Calculated properties

ordered Hf0.5Zr0.5CoH3 [Amm2] | DFT (r2SCAN) | states at the Fermi level per eV per atom of its element (Hf 5d) 0.61 | states at the Fermi level per eV per atom of its element (Zr 4d) 0.73 | states at the Fermi level per eV per atom of its element (Co 3d) 0.57 | states at the Fermi level per eV per atom of its element (H 1s) 0.010
manganese nickel phosphide (Mn2Ni3P) [R-3m] | DFT (r2SCAN) | states at the Fermi level per eV per atom of its element (Mn 3d) 0.40 | states at the Fermi level per eV per atom of its element (Ni 3d) 0.58 | states at the Fermi level per eV per atom of its element (P 3p) 0.33
ordered LaNi2As0.5P1.5 [P-4m2] | DFT (r2SCAN) | states at the Fermi level per eV per atom of its element (La 5d) 0.27 | states at the Fermi level per eV per atom of its element (La 4f) 0.065 | states at the Fermi level per eV per atom of its element (Ni 3d) 0.49 | states at the Fermi level per eV per atom of its element (As 4s) 0.024 | states at the Fermi level per eV per atom of its element (As 4p) 0.18 | states at the Fermi level per eV per atom of its element (P 3p) 0.25
intermetallic MnRuPdAl [F-43m] | DFT (r2SCAN) | states at the Fermi level per eV per atom of its element (Mn 3d) 0.35 | states at the Fermi level per eV per atom of its element (Ru 4d) 1.17 | states at the Fermi level per eV per atom of its element (Pd 4d) 0.32 | states at the Fermi level per eV per atom of its element (Al 3p) 0.15
intermetallic Ca2Y2Zn3 [R-3m] | DFT (r2SCAN) | states at the Fermi level per eV per atom of its element (Ca 3d) 0.40 | states at the Fermi level per eV per atom of its element (Y 4d) 0.68 | states at the Fermi level per eV per atom of its element (Zn 3d) 0.007
gallium aluminum germanide (Ga12Al6Ge) [R-3] | DFT (r2SCAN) | states at the Fermi level per eV per atom of its element (Ga 4s) 0.10 | states at the Fermi level per eV per atom of its element (Ga 4p) 0.28 | states at the Fermi level per eV per atom of its element (Al 3p) 0.20 | states at the Fermi level per eV per atom of its element (Ge 4s) 0.088 | states at the Fermi level per eV per atom of its element (Ge 4p) 0.31
intermetallic NbWRh6 [P-6m2] | DFT (r2SCAN) | states at the Fermi level per eV per atom of its element (Nb 4d) 0.22 | states at the Fermi level per eV per atom of its element (W 5d) 0.31 | states at the Fermi level per eV per atom of its element (Rh 4d) 0.66
K3CeF8 [Pm-3m] | DFT (r2SCAN) | states at the Fermi level per eV per atom of its element (Ce 5d) 0.002 | states at the Fermi level per eV per atom of its element (Ce 4f) 0.003 | states at the Fermi level per eV per atom of its element (F 2p) 1.20
Mg2GaAl2 [Cmmm] | DFT (r2SCAN) | states at the Fermi level per eV per atom of its element (Ga 4s) 0.074 | states at the Fermi level per eV per atom of its element (Ga 4p) 0.40 | states at the Fermi level per eV per atom of its element (Al 3p) 0.37
SrRh2B2N [I4/mmm] | DFT (r2SCAN) | states at the Fermi level per eV per atom of its element (Sr 4d) 0.087 | states at the Fermi level per eV per atom of its element (Rh 4d) 0.42 | states at the Fermi level per eV per atom of its element (B 2p) 0.14 | states at the Fermi level per eV per atom of its element (N 2p) 0.075
scandium magnesium nitride (Sc3MgN) [C2/m] | DFT (r2SCAN) | states at the Fermi level per eV per atom of its element (Sc 3d) 1.08 | states at the Fermi level per eV per atom of its element (N 2p) 0.048
ZrTi3 [Cmcm] | DFT (r2SCAN) | states at the Fermi level per eV per atom of its element (Zr 4d) 0.57 | states at the Fermi level per eV per atom of its element (Ti 3d) 0.85
chromium rhodium arsenide (Cr5Rh6As) [Immm] | DFT (r2SCAN) | states at the Fermi level per eV per atom of its element (Cr 3d) 0.66 | states at the Fermi level per eV per atom of its element (Rh 4d) 0.47 | states at the Fermi level per eV per atom of its element (As 4s) 0.028 | states at the Fermi level per eV per atom of its element (As 4p) 0.17
Co6IrPt [P-6m2] | DFT (r2SCAN) | states at the Fermi level per eV per atom of its element (Co 3d) 0.79 | states at the Fermi level per eV per atom of its element (Ir 5d) 0.55 | states at the Fermi level per eV per atom of its element (Pt 5d) 0.27
intermetallic NbMn2Pd8 [C2/m] | DFT (r2SCAN) | states at the Fermi level per eV per atom of its element (Nb 4d) 1.20 | states at the Fermi level per eV per atom of its element (Mn 3d) 0.24 | states at the Fermi level per eV per atom of its element (Pd 4d) 0.27
nickel platinum rhodium oxide (NiPtRhO6) [P-31c] | r²SCAN+U | states at the Fermi level per eV per atom of its element (Ni 3d) 0.11 | states at the Fermi level per eV per atom of its element (Pt 5d) 0.42 | states at the Fermi level per eV per atom of its element (Rh 4d) 0.72 | states at the Fermi level per eV per atom of its element (O 2p) 0.29
intermetallic YScAu [P-62m] | DFT (r2SCAN) | states at the Fermi level per eV per atom of its element (Y 4d) 0.54 | states at the Fermi level per eV per atom of its element (Sc 3d) 0.77 | states at the Fermi level per eV per atom of its element (Au 5d) 0.052
intermetallic Ta4CoNi [I422] | DFT (r2SCAN) | states at the Fermi level per eV per atom of its element (Ta 5d) 0.93 | states at the Fermi level per eV per atom of its element (Co 3d) 0.60 | states at the Fermi level per eV per atom of its element (Ni 3d) 0.35
Rb2IrBr2Cl4 [I4/mmm] | r²SCAN+rVV10 | states at the Fermi level per eV per atom of its element (Ir 5d) 2.87 | states at the Fermi level per eV per atom of its element (Br 4p) 0.46 | states at the Fermi level per eV per atom of its element (Cl 3p) 0.32
intermetallic Sc3Cr2Mn7 [C2] | DFT (r2SCAN) | states at the Fermi level per eV per atom of its element (Sc 3d) 0.91 | states at the Fermi level per eV per atom of its element (Cr 3d) 0.46 | states at the Fermi level per eV per atom of its element (Mn 3d) 0.50
scandium tantalum aluminum carbide (Sc2Ta4Al3C3) [C2/c] | DFT (r2SCAN) | states at the Fermi level per eV per atom of its element (Sc 3d) 0.94 | states at the Fermi level per eV per atom of its element (Ta 5d) 0.79 | states at the Fermi level per eV per atom of its element (Al 3p) 0.24 | states at the Fermi level per eV per atom of its element (C 2p) 0.10
intermetallic Co2RuGa3 [P4/mmm] | DFT (r2SCAN) | states at the Fermi level per eV per atom of its element (Co 3d) 0.35 | states at the Fermi level per eV per atom of its element (Ru 4d) 0.72 | states at the Fermi level per eV per atom of its element (Ga 4s) 0.007 | states at the Fermi level per eV per atom of its element (Ga 4p) 0.081
intermetallic Sc2Mg3Zr2 [Cmmm] | DFT (r2SCAN) | states at the Fermi level per eV per atom of its element (Sc 3d) 0.74 | states at the Fermi level per eV per atom of its element (Zr 4d) 1.14
intermetallic YPd7Ga2 [I4/mmm] | DFT (r2SCAN) | states at the Fermi level per eV per atom of its element (Y 4d) 0.23 | states at the Fermi level per eV per atom of its element (Pd 4d) 0.061 | states at the Fermi level per eV per atom of its element (Ga 4s) 0.080 | states at the Fermi level per eV per atom of its element (Ga 4p) 0.16
intermetallic FeNi3 [Pmmn] | DFT (r2SCAN) | states at the Fermi level per eV per atom of its element (Fe 3d) 0.23 | states at the Fermi level per eV per atom of its element (Ni 3d) 0.75
strontium magnesium iridium arsenide (Sr2MgIr3As4) [P-4m2] | DFT (r2SCAN) | states at the Fermi level per eV per atom of its element (Sr 4d) 0.30 | states at the Fermi level per eV per atom of its element (Ir 5d) 0.73 | states at the Fermi level per eV per atom of its element (As 4s) 0.046 | states at the Fermi level per eV per atom of its element (As 4p) 0.35
intermetallic SrPdCuZn2 [Imm2] | DFT (r2SCAN) | states at the Fermi level per eV per atom of its element (Sr 4d) 0.57 | states at the Fermi level per eV per atom of its element (Pd 4d) 0.16 | states at the Fermi level per eV per atom of its element (Cu 3d) 0.093 | states at the Fermi level per eV per atom of its element (Zn 3d) 0.008
titanium nickel sulfide (Ti6NiS2) [P-62m] | DFT (r2SCAN) | states at the Fermi level per eV per atom of its element (Ti 3d) 0.57 | states at the Fermi level per eV per atom of its element (Ni 3d) 0.33 | states at the Fermi level per eV per atom of its element (S 3p) 0.035
Hf2Ni9Cu [P4/mmm] | DFT (r2SCAN) | states at the Fermi level per eV per atom of its element (Hf 5d) 0.24 | states at the Fermi level per eV per atom of its element (Ni 3d) 0.53 | states at the Fermi level per eV per atom of its element (Cu 3d) 0.34
YSc3 [P-6m2] | DFT (r2SCAN) | states at the Fermi level per eV per atom of its element (Y 4d) 0.69 | states at the Fermi level per eV per atom of its element (Sc 3d) 0.71
V4AlC2Sb [P-6m2] | DFT (r2SCAN) | states at the Fermi level per eV per atom of its element (V 3d) 0.97 | states at the Fermi level per eV per atom of its element (Al 3p) 0.13 | states at the Fermi level per eV per atom of its element (C 2p) 0.068 | states at the Fermi level per eV per atom of its element (Sb 5s) 0.055 | states at the Fermi level per eV per atom of its element (Sb 5p) 0.27
intermetallic LaIrPt [Imma] | DFT (r2SCAN) | states at the Fermi level per eV per atom of its element (La 5d) 0.60 | states at the Fermi level per eV per atom of its element (La 4f) 0.090 | states at the Fermi level per eV per atom of its element (Ir 5d) 0.54 | states at the Fermi level per eV per atom of its element (Pt 5d) 0.31